compound  case  method  result
gas-phase formation of GeH3SiHCl2 and H2 from GeH4 and SiH2Cl2 by silylation  -  ωB97X-D3(BJ)  Ge-Si distance (new bond, first product) 2.36 Å; MBO of the newly formed Ge–Si bond in product 1 0.96; charge on Ge in the first product from Hirshfeld population analysis 0.18 e; distance between the two newly bonded H atoms in the second product 0.76 Å; MBO of the newly formed H–H bond in the second product 1.00
first intermediate in the cleavage of the Ge–Si bond of the SiGe cluster model Ge(SiH3)(OH)F-SiH3 by HF2⁻ in water  3 further explicit waters, etchant at 1 mol/L, associative path; at this point: adduct  B3LYP-D4/C-PCM  length of the Ge–Si bond to the leaving group 2.398 Å